Relaxed structures from a DFT study of these cases:
- an N vacancy with added F near the interface of HfO2 on GaN(0001)
- an N vacancy near the interface of HfO2 on GaN(0001)

They can include metastable forms and reference structures, such as a clean host or a free molecule. Learned potentials proposed many of the starting structures, and made any amorphous part.

A periodic cell (FGa75H4Hf36N74O73, charge +1, net moment 1 μB), relaxed in r2SCAN:
263
Lattice="11.4785 0 0 -0.4415 11.47 0 0.3635 -0.1144 23.3649" pbc="T T T"
N 6.718 0.425 0.073
N 8.941 2.61 0.069
N 5.772 3.389 0.071
N 2.559 3.986 0.111
N 10.975 4.734 0.135
N 4.89 6.386 0.115
N 1.836 7.032 0.139
N 10.253 7.877 0.089
N 0.995 10.26 0.107
N 0.57 1.603 0.161
N 7.001 8.639 0.199
N 4.165 9.351 0.208
N 8.009 5.641 0.259
N 9.328 10.935 0.312
N 3.666 0.987 0.355
Ga 4.364 4.575 0.714
Ga 0.556 8.436 0.694
Ga 8.818 9.084 0.704
Ga 8.482 0.854 0.775
Ga 10.726 2.921 0.799
Ga 7.542 3.795 0.773
Ga 1.255 5.272 0.795
Ga 9.833 6.114 0.814
Ga 5.841 10.085 0.831
Ga 2.8 10.604 0.752
Ga 5.391 1.635 0.858
Ga 2.243 2.209 0.888
Ga 6.632 6.863 0.937
Ga 3.554 7.613 0.884
Ga -0.34 11.4 0.97
N 8.465 0.771 2.743
N 7.57 3.822 2.749
N 4.439 4.579 2.714
N 0.51 8.4 2.705
N 8.879 9.144 2.71
N 2.728 10.679 2.748
N 5.375 1.549 2.795
N 2.263 2.264 2.825
N 10.673 3.01 2.777
N 1.352 5.326 2.764
N 9.772 6.107 2.771
N 6.664 6.862 2.843
N 3.575 7.628 2.818
N 5.826 9.984 2.788
N -0.38 11.427 2.869
Ga 6.709 0.283 3.416
Ga 3.606 0.989 3.4
Ga 8.898 2.543 3.4
Ga 5.792 3.342 3.388
Ga 2.692 4.064 3.392
Ga 11.076 4.806 3.398
Ga 8.017 5.593 3.422
Ga 4.889 6.335 3.413
Ga 1.793 7.112 3.391
Ga 10.216 7.901 3.364
Ga 7.13 8.673 3.398
Ga 4.057 9.432 3.384
Ga 0.979 10.154 3.404
Ga 9.305 10.92 3.397
Ga 0.499 1.758 3.455
N 5.795 3.319 5.349
N 10.201 7.888 5.342
N 4.047 9.424 5.347
N 6.698 0.251 5.362
N 3.595 1 5.359
N 0.493 1.771 5.402
N 8.893 2.535 5.369
N 2.701 4.068 5.357
N 11.083 4.822 5.369
N 8.01 5.596 5.38
N 4.914 6.351 5.365
N 1.809 7.12 5.379
N 7.126 8.654 5.362
N 0.947 10.175 5.364
N 9.32 10.931 5.357
Ga 3.607 7.644 5.946
Ga 11.526 -0.023 5.987
Ga 8.459 0.745 6.002
Ga 5.367 1.521 5.965
Ga 2.27 2.278 5.988
Ga 10.65 3.048 6.028
Ga 7.564 3.808 5.993
Ga 4.464 4.574 5.993
Ga 1.366 5.316 5.979
Ga 9.775 6.108 6.006
Ga 6.679 6.875 5.998
Ga 0.467 8.408 5.969
Ga 8.884 9.158 6.013
Ga 5.81 9.934 5.985
Ga 2.715 10.685 5.983
N 11.526 -0.013 7.946
N 5.373 1.503 7.909
N 2.269 2.292 7.943
N 4.46 4.577 7.944
N 3.605 7.643 7.928
N 5.802 9.924 7.939
N 2.702 10.679 7.938
N 8.463 0.726 7.958
N 10.663 3.058 8.004
N 7.566 3.8 7.951
N 1.369 5.339 7.984
N 9.775 6.1 7.979
N 6.67 6.877 7.968
N 0.46 8.403 7.953
N 8.889 9.156 7.981
Ga 1.824 7.147 8.313
Ga 3.608 1.007 8.528
Ga 5.782 3.284 8.545
Ga 6.687 0.23 8.576
Ga 0.518 1.755 8.589
Ga 8.882 2.507 8.573
Ga 2.71 4.065 8.604
Ga 7.996 5.593 8.579
Ga 4.904 6.347 8.584
Ga 10.18 7.874 8.639
Ga 7.117 8.669 8.621
Ga 4.046 9.432 8.573
Ga 0.927 10.195 8.562
Ga 9.343 10.933 8.637
Ga 11.085 4.847 8.666
N 3.628 0.995 10.449
F 1.93 7.434 10.352
N 6.691 0.22 10.523
N 8.868 2.47 10.541
N 5.768 3.273 10.475
N 7.97 5.58 10.529
N 4.041 9.445 10.533
N 0.912 10.197 10.504
N 0.543 1.758 10.559
N 2.714 4.066 10.555
N 4.863 6.342 10.556
N 10.167 7.849 10.612
N 7.098 8.681 10.579
N 9.363 10.928 10.61
N 11.067 4.827 10.678
Ga 7.523 3.77 11.036
Ga 2.351 2.24 11.125
Ga 10.637 2.993 11.081
Ga 6.682 6.888 11.137
Ga 2.691 10.717 11.09
Ga 8.427 0.673 11.177
Ga 5.375 1.499 11.157
Ga 4.489 4.528 11.22
Ga 3.77 7.724 11.245
Ga 0.304 8.571 11.233
Ga 11.555 0.003 11.279
Ga 9.681 6.085 11.345
Ga 8.837 9.165 11.347
Ga 5.784 9.977 11.275
Ga 1.384 5.146 11.448
O 10.613 2.786 12.938
O 7.544 3.648 12.889
H 8.867 9.217 12.897
O 2.522 10.917 12.88
O 5.347 1.274 12.952
O 2.494 2.204 12.991
O 4.894 4.272 13.024
O 6.401 6.907 12.964
O 3.398 7.823 13.044
O 0.643 8.589 13.019
O 0.323 0.052 13.14
O 8.305 0.61 13.101
O 2.275 5.102 13.133
O 9.153 6.195 13.107
O 5.641 9.929 13.125
Hf 8.829 2.458 13.92
Hf 1.573 6.936 13.864
Hf 0.738 1.918 14
Hf 3.903 0.788 14.143
Hf 6.618 5.134 14.074
Hf 5.159 8.071 14.218
Hf 1.238 10.147 14.383
Hf 3.653 4.404 14.621
O 11.461 5.894 14.638
O 4.837 6.124 14.691
Hf 6.907 11.084 14.66
O 8.813 4.131 15.046
Hf 9.473 6.188 15.048
O 6.844 8.992 14.966
O 1.856 0.75 15.179
O 1.557 3.347 15.241
O 3.093 10.429 15.191
O 10.438 1.881 15.389
O 5.579 0.366 15.529
O 7.747 1.695 15.528
O 4.01 2.441 15.513
O 2.465 5.935 15.468
O 1.452 8.239 15.46
O 7.474 6.348 15.625
O 5.891 4.097 15.677
O 11.314 10.133 15.818
O 8.561 10.708 15.874
O 4.302 8.397 16.139
O 9.707 7.919 16.24
Hf 0.739 4.897 16.312
Hf 10.718 0.175 16.676
Hf 5.975 2.205 16.684
Hf 7.833 8.806 16.669
O 10.012 5.21 16.82
Hf 9.342 3.132 16.912
Hf 4.218 10.411 16.87
Hf 2.975 7.162 17.027
Hf 2.504 2.18 17.064
O 6.268 10.158 17.119
Hf 0.002 8.579 17.209
O 2.481 4.314 17.326
O 4.63 5.843 17.308
Hf 6.647 5.485 17.423
O 7.476 3.48 17.522
O 0.717 6.555 17.503
O 0.831 1.177 17.577
O 11.409 3.587 17.609
O 3.533 0.488 17.738
O 6.856 7.51 17.938
O 2.029 8.899 17.886
O 9.777 1.441 18.035
O 4.427 2.809 18.13
O 10.635 10.211 18.199
O 6.097 0.88 18.311
O 8.216 9.547 18.665
Hf 3.82 4.715 18.816
Hf 10.422 5.63 18.829
O 8.442 5.824 18.752
O 4.447 9.798 18.841
O 3.067 6.712 19.08
O 10.482 7.663 19.104
Hf 11.507 2.264 19.2
Hf 6.399 10.547 19.155
O 2.097 2.76 19.325
O 5.861 4.859 19.256
Hf 4.329 1.13 19.635
O 10.043 3.733 19.605
Hf 7.923 7.571 19.729
Hf 2.863 8.93 19.73
Hf 9.657 10.471 19.954
O 11.403 0.567 20.327
O 8.368 0.162 20.415
O 6.458 8.918 20.448
O 2.382 10.729 20.37
O 5.727 0.045 20.729
O 5.555 2.493 20.692
O 1.343 5.138 20.75
O 1.37 7.903 20.859
O 3.892 4.688 20.964
O 10.039 5.915 21.034
O 9.055 8.734 20.998
O 4.011 7.919 21.124
Hf 6.142 4.401 21.172
O 6.899 6.449 21.179
O 11.185 9.858 21.233
O 2.948 1.504 21.317
O 11.634 2.869 21.28
O 7.925 3.416 21.257
Hf 10.859 7.826 21.294
Hf 2.104 3.35 21.441
Hf 2.645 6.435 21.433
Hf 7.103 1.328 21.486
Hf 1.45 -0.056 21.613
Hf 9.962 3.944 21.649
Hf 5.786 8.024 22.062
H 8.261 5.768 22.634
H 3.982 0.981 22.702
H 9.792 10.832 22.665

A periodic cell (FGa75H4Hf36N74O73, charge +2), relaxed in r2SCAN:
263
Lattice="11.4785 0 0 -0.4415 11.47 0 0.3635 -0.1144 23.3649" pbc="T T T"
N 8.894 2.586 0.028
N 5.76 3.405 0.05
N 6.712 0.418 0.083
N 0.565 1.611 0.112
N 2.541 4.002 0.123
N 10.938 4.726 0.117
N 4.859 6.396 0.136
N 10.256 7.867 0.09
N 0.983 10.26 0.121
N 1.83 7.037 0.198
N 7.001 8.631 0.213
N 4.15 9.345 0.204
N 3.638 0.996 0.31
N 7.989 5.64 0.265
N 9.315 10.93 0.309
Ga 4.35 4.578 0.726
Ga 0.542 8.441 0.724
Ga 8.819 9.074 0.708
Ga 2.784 10.606 0.749
Ga 8.468 0.841 0.799
Ga 5.373 1.638 0.833
Ga 10.679 2.913 0.76
Ga 7.532 3.791 0.767
Ga 1.218 5.27 0.814
Ga 9.809 6.108 0.818
Ga 5.832 10.083 0.842
Ga 2.224 2.217 0.885
Ga 3.54 7.62 0.934
Ga 6.624 6.854 0.96
Ga -0.354 11.405 0.954
N 7.542 3.809 2.744
N 4.412 4.569 2.72
N 0.482 8.393 2.724
N 8.853 9.134 2.713
N 2.708 10.672 2.741
N 8.437 0.757 2.755
N 5.345 1.539 2.774
N 2.236 2.252 2.818
N 10.638 2.996 2.753
N 1.317 5.313 2.777
N 9.74 6.094 2.774
N 5.799 9.971 2.793
N 6.636 6.851 2.858
N 3.548 7.62 2.852
N 11.071 11.424 2.854
Ga 6.675 0.272 3.421
Ga 3.582 0.978 3.401
Ga 0.465 1.751 3.446
Ga 8.867 2.531 3.402
Ga 5.764 3.326 3.387
Ga 2.663 4.051 3.396
Ga 11.039 4.788 3.4
Ga 7.985 5.577 3.432
Ga 4.862 6.321 3.432
Ga 1.759 7.1 3.409
Ga 10.183 7.889 3.369
Ga 7.103 8.663 3.413
Ga 4.03 9.426 3.401
Ga 0.952 10.154 3.4
Ga 9.281 10.907 3.4
N 5.757 3.297 5.347
N 10.153 7.872 5.34
N 6.656 0.229 5.368
N 3.563 0.976 5.36
N 0.453 1.755 5.394
N 8.849 2.516 5.372
N 2.664 4.045 5.364
N 11.039 4.802 5.376
N 7.963 5.576 5.39
N 4.875 6.328 5.377
N 1.765 7.099 5.397
N 7.083 8.635 5.379
N 4.008 9.4 5.355
N 0.911 10.165 5.357
N 9.282 10.912 5.359
Ga 8.418 0.722 6.005
Ga 5.333 1.504 5.977
Ga 2.233 2.249 5.981
Ga 10.605 3.024 6.023
Ga 7.519 3.787 6.005
Ga 4.431 4.552 5.997
Ga 1.326 5.291 5.982
Ga 9.727 6.095 6.001
Ga 6.632 6.855 6.019
Ga 3.569 7.621 5.961
Ga 0.416 8.401 5.96
Ga 8.842 9.141 6.022
Ga 5.761 9.914 6.004
Ga 2.679 10.656 5.99
Ga 11.045 11.43 5.984
N 11.476 -0.036 7.943
N 5.338 1.485 7.924
N 2.229 2.24 7.938
N 4.422 4.546 7.948
N 3.548 7.599 7.939
N 0.389 8.396 7.931
N 2.664 10.626 7.944
N 8.414 0.696 7.963
N 10.604 3.028 8.002
N 7.508 3.775 7.968
N 1.323 5.299 8.011
N 9.711 6.089 7.977
N 6.603 6.848 7.994
N 8.838 9.136 7.993
N 5.734 9.891 7.96
Ga 1.752 7.136 8.285
Ga 3.578 0.949 8.516
Ga 6.639 0.194 8.586
Ga 0.468 1.728 8.575
Ga 8.82 2.476 8.575
Ga 5.727 3.264 8.588
Ga 2.692 4.004 8.577
Ga 11.006 4.823 8.613
Ga 7.937 5.568 8.586
Ga 4.831 6.31 8.629
Ga 10.129 7.857 8.649
Ga 7.064 8.648 8.624
Ga 3.989 9.365 8.627
Ga 0.882 10.177 8.56
Ga 9.298 10.912 8.648
F 1.667 7.478 10.238
N 3.621 0.901 10.43
N 6.647 0.164 10.534
N 0.488 1.747 10.545
N 8.806 2.447 10.546
N 5.701 3.256 10.534
N 2.719 3.937 10.546
N 7.909 5.554 10.541
N 0.87 10.22 10.507
N 4.779 6.278 10.608
N 10.118 7.828 10.648
N 7.051 8.657 10.574
N 3.958 9.298 10.6
N 9.323 10.909 10.628
N 10.982 4.834 10.655
Ga 2.328 2.122 11.079
Ga 10.572 2.968 11.06
Ga 7.464 3.743 11.06
Ga 1.304 4.999 11.121
Ga 6.591 6.87 11.095
Ga 2.671 10.644 11.114
Ga 8.375 0.642 11.198
Ga 5.345 1.454 11.151
Ga 0.243 8.611 11.223
Ga 11.512 0.002 11.295
Ga 5.715 9.914 11.291
Ga 4.434 4.486 11.382
Ga 9.578 6.087 11.38
Ga 3.592 7.551 11.398
Ga 8.772 9.15 11.359
O 2.114 6.159 12.194
O 2.52 2.046 12.912
O 10.576 2.8 12.914
O 7.494 3.641 12.921
O 6.416 6.938 12.929
H 8.829 9.194 12.911
O 2.608 10.886 12.915
O 5.403 1.308 12.955
O 0.656 8.65 13.01
O 0.376 0.066 13.146
O 8.33 0.622 13.127
O 4.72 4.42 13.235
O 9.024 6.118 13.17
O 3.488 7.985 13.216
O 5.743 9.962 13.153
Hf 8.827 2.472 13.933
Hf 1.628 7.084 13.916
Hf 0.759 2.008 13.951
Hf 3.947 0.864 14.116
Hf 6.795 5.26 14.063
Hf 5.24 8.128 14.243
Hf 1.263 10.228 14.369
O 0.049 5.99 14.554
O 1.543 3.69 14.675
Hf 6.989 11.044 14.682
O 5.157 6.241 14.874
O 6.95 8.977 14.986
O 8.858 4.163 15.056
Hf 9.579 6.197 15.091
Hf 4.033 4.508 15.214
O 1.858 0.968 15.276
O 3.057 10.598 15.29
O 10.46 1.858 15.351
O 2.596 6.013 15.364
O 5.69 0.332 15.549
O 1.504 8.361 15.499
O 7.834 1.72 15.605
O 4.137 2.382 15.612
O 6.049 4.094 15.721
O 7.622 6.394 15.731
O -0.115 10.203 15.816
O 8.61 10.672 15.935
Hf 0.839 4.819 16.171
O 4.312 8.443 16.16
O 9.797 7.908 16.301
Hf 10.717 0.184 16.664
Hf 7.848 8.694 16.726
Hf 6.095 2.143 16.752
O 10.184 5.164 16.797
Hf 9.411 3.133 16.91
Hf 4.293 10.397 16.883
O 2.628 4.102 16.994
Hf 2.964 7.191 17.039
Hf 2.553 1.962 17.088
O 4.544 5.623 17.161
Hf 0.083 8.636 17.203
O 6.335 10.095 17.156
O 11.589 3.353 17.315
Hf 6.66 5.462 17.448
O 0.842 6.519 17.373
O 7.552 3.502 17.597
O 0.921 1.013 17.736
O 3.58 0.395 17.85
O 2.077 8.899 17.944
O 9.824 1.464 18.04
O 6.742 7.473 18.007
O 4.426 2.7 18.225
O 10.63 10.209 18.175
O 6.192 0.839 18.332
O 8.529 5.955 18.635
O 8.261 9.443 18.697
Hf 3.728 4.584 18.804
Hf 10.496 5.771 18.751
O 4.506 9.83 18.887
O 3.09 6.616 19.012
Hf 11.559 2.284 19.145
O 10.808 7.729 19.105
O 5.789 4.855 19.238
Hf 6.481 10.495 19.183
O 2.009 3.17 19.302
O 10.172 3.845 19.418
Hf 4.432 1.006 19.712
Hf 7.881 7.534 19.813
Hf 2.926 8.92 19.776
Hf 9.731 10.439 19.946
O 11.468 0.568 20.305
O 8.456 0.131 20.415
O 6.5 8.913 20.523
O 2.529 10.705 20.509
O 5.628 2.427 20.725
O 5.852 -0.003 20.783
O 9.993 5.971 20.94
O 1.494 7.938 20.939
O 3.855 4.641 20.96
O 1.264 5.25 20.993
O 9.139 8.668 20.962
O 2.892 1.578 21.135
O 4.09 7.844 21.063
O 11.573 2.872 21.224
O 7.971 3.456 21.185
Hf 6.12 4.354 21.158
O 6.876 6.398 21.209
O 11.241 9.848 21.23
Hf 10.96 7.804 21.299
Hf 7.216 1.314 21.508
Hf 2.038 3.401 21.474
Hf 9.972 4.008 21.549
Hf 2.71 6.428 21.543
Hf 1.476 -0.048 21.609
Hf 5.778 8.015 22.125
H 8.224 5.759 22.64
H 3.978 0.989 22.659
H 9.757 10.844 22.66

A periodic cell (FGa75H4Hf36N74O73, charge +1, net moment 1 μB), relaxed in r2SCAN:
263
Lattice="11.4785 0 0 -0.4415 11.47 0 0.3635 -0.1144 23.3649" pbc="T T T"
N 8.909 2.608 0.025
N 5.773 3.424 0.047
N 6.719 0.435 0.072
N 0.569 1.628 0.119
N 2.556 4.018 0.12
N 10.941 4.744 0.113
N 4.867 6.417 0.124
N 10.261 7.884 0.071
N 0.986 10.277 0.113
N 1.841 7.059 0.204
N 7.009 8.653 0.206
N 4.159 9.365 0.203
N 3.647 1.012 0.307
N 7.996 5.659 0.256
N 9.324 10.947 0.296
Ga 4.363 4.596 0.723
Ga 0.544 8.457 0.718
Ga 8.829 9.092 0.699
Ga 2.79 10.622 0.747
Ga 8.476 0.86 0.787
Ga 5.382 1.656 0.828
Ga 10.69 2.93 0.762
Ga 7.544 3.808 0.765
Ga 1.227 5.284 0.806
Ga 9.816 6.128 0.812
Ga 5.84 10.102 0.841
Ga 2.23 2.232 0.881
Ga 3.555 7.641 0.934
Ga 6.63 6.874 0.951
Ga -0.349 11.425 0.953
N 8.443 0.769 2.746
N 7.549 3.821 2.741
N 4.42 4.582 2.715
N 0.487 8.406 2.716
N 8.86 9.146 2.704
N 2.713 10.684 2.738
N 5.352 1.551 2.77
N 2.243 2.263 2.813
N 10.646 3.008 2.751
N 1.324 5.324 2.767
N 9.747 6.107 2.766
N 6.642 6.864 2.849
N 3.557 7.632 2.849
N 5.805 9.984 2.79
N 11.077 11.436 2.852
Ga 6.682 0.285 3.42
Ga 3.587 0.991 3.403
Ga 0.473 1.763 3.45
Ga 8.876 2.542 3.402
Ga 5.77 3.337 3.389
Ga 2.67 4.062 3.395
Ga 11.047 4.801 3.4
Ga 7.993 5.589 3.429
Ga 4.87 6.332 3.433
Ga 1.765 7.111 3.404
Ga 10.189 7.901 3.368
Ga 7.11 8.675 3.41
Ga 4.035 9.439 3.403
Ga 0.958 10.165 3.401
Ga 9.287 10.919 3.397
N 5.76 3.303 5.347
N 10.158 7.878 5.334
N 6.66 0.235 5.366
N 3.566 0.983 5.361
N 0.46 1.763 5.395
N 8.856 2.522 5.368
N 2.668 4.051 5.357
N 11.045 4.808 5.367
N 7.97 5.582 5.383
N 4.879 6.333 5.375
N 1.77 7.105 5.384
N 7.088 8.641 5.372
N 4.011 9.406 5.354
N 0.917 10.172 5.355
N 9.288 10.918 5.354
Ga 8.423 0.728 6.006
Ga 5.335 1.508 5.982
Ga 2.238 2.26 5.996
Ga 10.612 3.034 6.033
Ga 7.525 3.793 6.004
Ga 4.428 4.557 6.007
Ga 1.331 5.296 5.991
Ga 9.736 6.098 6.005
Ga 6.638 6.859 6.02
Ga 3.569 7.624 5.963
Ga 0.424 8.404 5.96
Ga 8.847 9.146 6.022
Ga 5.766 9.918 6.005
Ga 2.684 10.664 5.997
Ga 11.051 11.437 5.989
N 11.48 -0.035 7.944
N 5.338 1.48 7.927
N 2.234 2.249 7.948
N 3.55 7.597 7.932
N 0.393 8.397 7.921
N 2.668 10.628 7.949
N 8.417 0.695 7.959
N 10.611 3.034 8.004
N 7.514 3.775 7.961
N 4.414 4.545 7.952
N 1.328 5.301 7.992
N 9.722 6.087 7.969
N 6.61 6.847 7.988
N 8.839 9.138 7.988
N 5.736 9.888 7.957
Ga 1.752 7.127 8.303
Ga 3.573 0.954 8.534
Ga 6.645 0.188 8.588
Ga 0.473 1.733 8.586
Ga 8.828 2.477 8.578
Ga 5.728 3.266 8.579
Ga 2.675 4.022 8.634
Ga 7.951 5.568 8.584
Ga 4.835 6.308 8.629
Ga 10.133 7.854 8.643
Ga 7.067 8.645 8.627
Ga 3.991 9.358 8.634
Ga 0.885 10.175 8.565
Ga 11.032 4.833 8.661
Ga 9.3 10.912 8.652
F 1.688 7.578 10.197
N 6.651 0.142 10.533
N 3.622 0.882 10.452
N 8.8 2.426 10.544
N 5.715 3.245 10.518
N 7.915 5.55 10.535
N 0.87 10.219 10.514
N 0.488 1.734 10.553
N 2.725 3.912 10.574
N 10.976 4.823 10.641
N 4.792 6.269 10.602
N 10.12 7.824 10.633
N 7.054 8.648 10.575
N 3.964 9.273 10.601
N 9.32 10.899 10.631
Ga 7.473 3.74 11.046
Ga 5.359 1.446 11.124
Ga 2.332 2.112 11.116
Ga 10.568 2.978 11.06
Ga 6.597 6.857 11.089
Ga 2.678 10.615 11.118
Ga 8.373 0.629 11.214
Ga 0.256 8.585 11.201
Ga 11.509 -0.003 11.286
Ga 4.426 4.471 11.341
Ga 5.71 9.894 11.301
Ga 9.611 6.059 11.355
Ga 3.555 7.508 11.394
Ga 8.781 9.132 11.356
Ga 1.254 4.71 11.555
O 2.106 6.246 12.112
O 5.466 1.316 12.936
O 10.487 2.737 12.911
O 7.465 3.644 12.907
O 6.452 6.914 12.928
H 8.843 9.177 12.906
O 2.653 10.817 12.934
O 2.54 1.933 12.981
O 0.64 8.65 13.001
O 0.39 0.091 13.138
O 8.314 0.591 13.151
O 4.66 4.38 13.206
O 9.089 6.112 13.163
O 3.509 7.974 13.227
O 5.723 9.945 13.164
Hf 0.715 2.081 13.91
Hf 8.763 2.449 13.942
Hf 1.633 7.08 13.882
Hf 4.007 0.845 14.058
Hf 6.78 5.237 14.072
Hf 5.274 8.121 14.221
Hf 1.207 10.233 14.336
O 0.073 5.943 14.565
O 1.676 3.652 14.734
O 5.133 6.218 14.842
Hf 7.03 11.049 14.77
O 6.992 8.969 14.989
O 8.793 4.154 15.06
Hf 3.986 4.482 15.145
Hf 9.585 6.112 15.08
O 10.372 1.927 15.337
O 2.6 6.019 15.342
O 2.889 10.76 15.37
O 5.648 0.341 15.531
O 1.385 0.98 15.473
O 1.528 8.357 15.477
O 7.791 1.696 15.635
O 4.021 2.337 15.593
O 5.981 4.058 15.709
O 7.618 6.339 15.698
O 11.271 10.078 15.749
O 8.682 10.698 15.944
O 4.295 8.508 16.092
Hf 0.879 4.808 16.185
O 9.802 7.807 16.343
Hf 11.034 0.285 16.616
Hf 7.951 8.803 16.702
Hf 6.032 2.155 16.756
O 10.262 5.019 16.803
Hf 9.384 3.061 16.92
Hf 4.24 10.441 16.859
O 2.687 4.189 17.025
Hf 2.988 7.217 16.993
Hf 2.471 2.064 17.116
O 6.336 10.171 17.1
O 0.336 3.176 17.238
O 4.588 5.718 17.177
Hf 0.091 8.61 17.181
Hf 6.667 5.499 17.415
O 0.85 6.511 17.369
O 7.532 3.5 17.572
O 3.607 0.479 17.846
O 2.092 8.922 17.906
O 1.04 0.902 17.978
O 9.922 1.43 18.019
O 6.799 7.527 17.953
O 10.678 10.212 18.142
O 4.45 2.766 18.209
O 6.206 0.888 18.354
O 8.52 5.955 18.627
Hf 10.466 5.788 18.73
O 8.259 9.503 18.684
Hf 3.776 4.658 18.802
O 4.509 9.844 18.845
O 3.1 6.676 18.997
O 10.823 7.733 19.096
Hf 6.472 10.538 19.141
Hf 11.591 2.277 19.179
O 5.827 4.9 19.239
O 2.058 3.197 19.308
O 10.209 3.838 19.351
Hf 4.421 1.053 19.695
Hf 2.932 8.931 19.743
Hf 7.861 7.581 19.771
Hf 9.748 10.472 19.897
O 8.445 0.156 20.391
O 11.406 0.612 20.392
O 6.497 8.949 20.501
O 2.52 10.715 20.481
O 5.63 2.465 20.72
O 5.833 0.021 20.767
O 10.034 5.959 20.917
O 1.508 7.963 20.938
O 9.149 8.687 20.916
O 3.891 4.689 20.964
O 1.304 5.28 21.009
O 2.891 1.584 21.144
O 4.104 7.883 21.054
O 11.612 2.925 21.222
O 7.995 3.474 21.17
Hf 6.148 4.382 21.151
O 6.895 6.44 21.198
O 11.257 9.857 21.183
Hf 10.969 7.823 21.268
Hf 7.207 1.32 21.486
Hf 2.087 3.438 21.46
Hf 9.995 4.018 21.546
Hf 1.481 -0.047 21.603
Hf 2.732 6.47 21.557
Hf 5.795 8.046 22.109
H 8.234 5.778 22.631
H 9.766 10.867 22.647
H 3.984 0.999 22.656
